r2SCAN gives the (100) surface of BiNb2O6F (space group Imma) (remark: perhaps lowered by a distortion) a surface energy per unit area of 0.70 J/m2.
r2SCAN predicts that the (31-1) surface plane of Zr₂Ti₂C₃ (space group C2/m) has a WF of 3.56 eV.
r2SCAN predicts that the (001) surface plane of BaRh₅As₃ (space group Cmcm) has a WF of 2.81 eV.
r2SCAN predicts that the (11-1) surface plane of Y₂Ir₂Si (space group C2/c) has a WF of 3.27 eV.
r²SCAN+rVV10 gives the (101) surface plane of La₂ZnSb₄ (space group P-4m2) a surface energy per unit area of 0.92 J/m2.
r2SCAN predicts that HgCdSeS (space group Cc) has a compression modulus of 55 GPa.
r2SCAN gives Fe3Au (space group Pm-3m) a largest site-resolved magnetic moment of 3.02 μB, a μ0M of 1.89 T, an absolute DOS spin polarization at EF of 75 % and a min(E_non-FM) − EFM of 150 meV per magnetic atom.
r2SCAN predicts that the (11-20) surface of Ti2Mn3Si (space group P63/mmc) has a WF of 3.81 eV.
r²SCAN+rVV10 predicts that theta-Al₂O₃ has a net magnetic moment μ of 0.00 μ_B/atom.
r2SCAN gives Cs₃OCl (space group Pnma) a G of 7 GPa and an elastic modulus (E) of 18 GPa.
r2SCAN gives Ca₃Pt₄Ge₄ (space group Immm) a V/N of 18.8 A^3/atom.
r2SCAN gives Fe₇Ni₅ (space group C2/m) a calculated band-gap energy of 0.00 eV.
PBEsol+DMFT at 600 K with a fixed double counting, paramagnetic gives Sc₁₂Co₆Sb (space group Im-3) an energy gap from paramagnetic DMFT of 0.0 eV, a mass renormalisation factor within DMFT of 1.13, a Sommerfeld parameter γ per f.u. in dynamical mean-field theory (DMFT) of 35.0 mJ/(mol K²), a max. local √⟨m_z²⟩ (DMFT) of 1.40 μB and a largest PM-state long-lived site magnetic moment along one axis calculated with DMFT of 0.10 μB.
r2SCAN gives Sc₃GaO₆ (space group R-3) a G of 86 GPa and an elastic modulus (E) of 223 GPa.
r2SCAN gives AgAsO₂ (space group P2₁) a G of 10.2 GPa and an elastic modulus (E) of 28.7 GPa.
r2SCAN gives Al₂Ti₇O₁₅ (space group C2/m) (remark: the magnetic order is undecided) a net magnetic moment μ of 0.13 μ_B/atom.